Computed values

| Compound | Case | Theory | Electronic density of states near the Fermi level (within about 0.2 eV) [states/eV per atom] | Fermi velocity averaged over the Fermi surface [10⁵ m/s] |
|---|---|---|---|---|
| bcc Al | P = 10 GPa | SCAN | 0.387 | 16.29 |